antipolar orthorhombic HfO2 (Pbca) with 6.25 cat.% Y, 6.25 cat.% Sc and charge-compensating oxygen vacancies (3.12% of O sites), zero pressure, one Hf28Y2Sc2O62 SQS
functional: DFT-PBEsol
remark: not checked against measurements
shortest pseudocubic lattice parameter: 5.021 angstrom
intermediate pseudocubic lattice parameter: 5.089 angstrom
longest pseudocubic axis: 5.218 angstrom

non-polar orthorhombic (Pbcn) ZrO2 with Sn on 37.5% of the cation sites, stress-free, one quasi-random Zr20Sn12O64 cell
functional: r2SCAN+rVV10
remark: not checked against measurements
shortest pseudocubic lattice parameter: 4.927 angstrom
intermediate pseudocubic lattice parameter: 5.199 angstrom
longest pseudocubic axis: 5.674 angstrom